Simulation summary

Formula, Space group, Case, Theory, Remark, Result
2H-molybdenum(IV) telluride, P6_3/mmc, +4.5% biaxial strain in the (0001) plane, LDA, -, energy difference ΔE with respect to the unstrained lattice 45.39 meV/atom; average in-plane stress (σ_xx + σ_yy)/2 (tensile > 0) 6.394 GPa
cuprous tetrachloroaluminate (CuAlCl4), P2/m, +2.4% uniaxial strain along [100], LDA, doubtful: it includes the strain energy of another functional's geometry, energy difference ΔE with respect to the unstrained lattice 2.062 meV/atom
InGaN2, P3m1, -2.4% biaxial strain in the (0001) plane, PBEsol, -, energy difference ΔE with respect to the unstrained lattice 15.39 meV/atom; average in-plane stress (σ_xx + σ_yy)/2 (tensile > 0) -7.807 GPa
Ta2O5, Pbam, +3.6% shear strain between [100] and [010], PBEsol, -, energy difference ΔE with respect to the unstrained lattice 2.116 meV/atom; shear component of the stress tensor 1.071 GPa
YTaBr7Cl, P1, +2.4% biaxial strain in the (100) plane, PBE+D3(BJ), -, energy difference ΔE with respect to the unstrained lattice 1.677 meV/atom; average in-plane stress (σ_xx + σ_yy)/2 (tensile > 0) 0.427 GPa
cubic La2O3, Ia-3, "+2.4% biaxial strain in the (111) plane, other dimensions held", r2SCAN+D3(BJ), -, energy difference ΔE with respect to the unstrained lattice 17.03 meV/atom; average in-plane stress (σ_xx + σ_yy)/2 (tensile > 0) 5.876 GPa
L12 lanthanum tristannide, Pm-3m, +1.5% uniaxial strain along [001], PBEsol, -, energy difference ΔE with respect to the unstrained lattice 1.194 meV/atom; axial stress under uniaxial loading (tensile positive) 0.874 GPa
TiSi3O8, Cmmm, -1.6% biaxial strain in the (100) plane, rigid-ion Morse (force field), -, energy difference ΔE with respect to the unstrained lattice 8.222 meV/atom; average in-plane stress (σ_xx + σ_yy)/2 (tensile > 0) -9.513 GPa
ε-Ag3Sn, Pmmn, +2.4% biaxial strain in the (001) plane, PBEsol, doubtful, energy difference ΔE with respect to the unstrained lattice 7.650 meV/atom
Pb3CdSn2S6, Cmmm, -0.75% biaxial strain in the (100) plane, MACE-MPA-0 (machine-learned potential), -, energy difference ΔE with respect to the unstrained lattice 1.095 meV/atom; average in-plane stress (σ_xx + σ_yy)/2 (tensile > 0) -0.944 GPa
cubic sodium tetrathioantimonate, -, +2% uniaxial strain along [111], MACE-MPA-0+D3(BJ) (machine-learned potential), -, energy difference ΔE with respect to the unstrained lattice 0.327 meV/atom; axial stress under uniaxial loading (tensile positive) 0.187 GPa
ordered Sn0.25Ge0.375Si0.375, Cm, +0.8% uniaxial strain along [001], MACE-MPA-0 (machine-learned potential), -, energy difference ΔE with respect to the unstrained lattice 0.339 meV/atom; axial stress under uniaxial loading (tensile positive) 0.543 GPa
LaYTa2O8, P2, +3% shear strain between [010] and [100], MACE-MPA-0 (machine-learned potential), -, energy difference ΔE with respect to the unstrained lattice 2.151 meV/atom; shear component of the stress tensor 1.702 GPa
Ag3Cu3Sn2, Pmm2, "+2% biaxial strain in the (001) plane, other dimensions held", PBEsol, doubtful, energy difference ΔE with respect to the unstrained lattice 8.605 meV/atom
CuPt-ordered In0.5Ga0.5As, R3m, "+4.5% biaxial strain in the (0001) plane, other dimensions held", r2SCAN+D3(BJ), -, energy difference ΔE with respect to the unstrained lattice 45.13 meV/atom; average in-plane stress (σ_xx + σ_yy)/2 (tensile > 0) 5.771 GPa
PbSrTi2O6, Fm-3m, -1% uniaxial strain along [001], PBEsol, -, energy difference ΔE with respect to the unstrained lattice 1.130 meV/atom; axial stress under uniaxial loading (tensile positive) -2.861 GPa
Ta4C3N, Fmm2, +1.12% shear strain between [100] and [010], PBE, doubtful: it includes the strain energy of another functional's geometry, energy difference ΔE with respect to the unstrained lattice 0.635 meV/atom
RuNi3Si8, Cmmm, -1% biaxial strain in the (001) plane, MACE-MPA-0 (machine-learned potential), -, energy difference ΔE with respect to the unstrained lattice 1.572 meV/atom; average in-plane stress (σ_xx + σ_yy)/2 (tensile > 0) -1.867 GPa
ordered Zr0.25Ti0.75O2, Cm, +0.8% biaxial strain in the (100) plane, PET-OMat-S (machine-learned potential), -, energy difference ΔE with respect to the unstrained lattice 1.229 meV/atom; average in-plane stress (σ_xx + σ_yy)/2 (tensile > 0) 1.862 GPa
InGaAl2O6, R3, +1% biaxial strain in the (0001) plane, PBE, -, energy difference ΔE with respect to the unstrained lattice 2.612 meV/atom; average in-plane stress (σ_xx + σ_yy)/2 (tensile > 0) 4.438 GPa
Hf2Ti2CrC5, R-3m, "+2% biaxial strain in the (0001) plane, other dimensions held", PET-OMat-S (machine-learned potential), -, energy difference ΔE with respect to the unstrained lattice 14.90 meV/atom; average in-plane stress (σ_xx + σ_yy)/2 (tensile > 0) 10.72 GPa
Hf2ZrTiO8, P-42m, "+2.4% biaxial strain in the (001) plane, other dimensions held", MACE-MPA-0 (machine-learned potential), -, energy difference ΔE with respect to the unstrained lattice 19.99 meV/atom; average in-plane stress (σ_xx + σ_yy)/2 (tensile > 0) 11.34 GPa
Al8C3Si3, Cm, "+2% biaxial strain in the (001) plane, other dimensions held", PBE, doubtful, energy difference ΔE with respect to the unstrained lattice 8.384 meV/atom
In3N2As, Imm2, -2% biaxial strain in the (001) plane, SevenNet-l3i5 (machine-learned potential), -, energy difference ΔE with respect to the unstrained lattice 4.112 meV/atom; average in-plane stress (σ_xx + σ_yy)/2 (tensile > 0) -1.703 GPa
Pt4Bi7Sb, R3, +0.8% biaxial strain in the (0001) plane, PET-OMat-S (machine-learned potential), -, energy difference ΔE with respect to the unstrained lattice 0.884 meV/atom; average in-plane stress (σ_xx + σ_yy)/2 (tensile > 0) 0.649 GPa
Mg6ZnO7, R-3m, "+1.6% uniaxial strain along [0001], other dimensions held", PET-OMAD-S+D3(BJ) (machine-learned potential), -, energy difference ΔE with respect to the unstrained lattice 2.629 meV/atom; axial stress under uniaxial loading (tensile positive) 5.742 GPa
Co2NiSn2S2, C2/m, +1% uniaxial strain along [001], MACE-MPA-0 (machine-learned potential), -, energy difference ΔE with respect to the unstrained lattice 0.650 meV/atom; axial stress under uniaxial loading (tensile positive) 1.310 GPa
BaSr2Ge3O9, P4/mmm, +3% biaxial strain in the (110) plane, rigid-ion Morse (force field), -, energy difference ΔE with respect to the unstrained lattice 25.05 meV/atom; average in-plane stress (σ_xx + σ_yy)/2 (tensile > 0) 11.10 GPa
HfSTe, -, "sheet, +0.5% biaxial strain in its plane", LDA, -, energy difference ΔE with respect to the unstrained lattice 0.021 meV/atom; average in-plane stress (tensile positive) 0.300 N/m
SnSiGeO6, P1, "-4.5% biaxial strain in the (001) plane, other dimensions held", PET-OMat-S (machine-learned potential), -, energy difference ΔE with respect to the unstrained lattice 13.49 meV/atom; average in-plane stress (σ_xx + σ_yy)/2 (tensile > 0) -3.452 GPa
La2AlNiO6, P4/mmm, -0.5% biaxial strain in the (001) plane, SevenNet-0 (machine-learned potential), -, energy difference ΔE with respect to the unstrained lattice 0.547 meV/atom; average in-plane stress (σ_xx + σ_yy)/2 (tensile > 0) -1.551 GPa
Nb4VC2N3, P-6m2, -0.75% uniaxial strain along [11-20], PET-MAD-S 1.6 (machine-learned potential), -, energy difference ΔE with respect to the unstrained lattice 0.821 meV/atom; axial stress under uniaxial loading (tensile positive) -3.364 GPa